{"compound": "cubic zinc monosulfide", "space_group": "F-43m", "system": "chlorine on the sulfur sublattice at the S-core 30° Shockley partial dislocation, Burgers vector 1/6⟨112⟩, line along ⟨110⟩, glide plane (111), core structure: glide set, unreconstructed, one defect per 15.2 Å of line", "method": "r2SCAN", "dNN(Cl) at the dislocation core, q = +1 [angstrom]": 2.38, "q_Löwdin(Cl) at the dislocation core, defect charge q = +1 [e]": -0.63, "separation between the most favourable binding site and the centre of the dislocation core in charge state +1 [angstrom]": 0.5, "excess Voronoi volume of its most stable site in the clean dislocation core, for charge state +1 [%]": 10.1}
{"compound": "SiC", "space_group": "P63mc", "system": "Cl on C's site at the C core of the basal 90° Shockley partial, 4H polytype, Burgers vector 1/3⟨1-100⟩, line along ⟨11-20⟩, glide plane (0001), core structure: glide set, with the double-period reconstruction, one defect per 12.3 Å of line", "method": "r2SCAN", "dNN(Cl), bulk, q = +3 [angstrom]": 2.28, "q_Löwdin(Cl), bulk, defect charge +3 [e]": 0.12}